First-principles data

Mg2TeSe (P4/mmm) / PBEsol / Γ-point frequency of the computational cell's topmost phonon branch: 245.0 cm-1 / mixing energy relative to MgSe and MgTe in the Fm-3m structure: 52.88 meV atom⁻¹
LiZnP (Cmc21) / r2SCAN / Γ-point frequency of the computational cell's topmost phonon branch: 363.8 cm-1
Ca3Bi2 (P-3m1) / PBEsol / Γ-point frequency of the computational cell's topmost phonon branch: 172.9 cm-1
As1 Cs1 P1 Rb1 Zn2 (C2/m) / HSE06 / Γ-point frequency of the computational cell's topmost phonon branch: 315.5 cm-1 / mixing energy relative to RbCsZn2P2 and RbCsZn2As2 in the P-3m1 structure: 1.886 meV atom⁻¹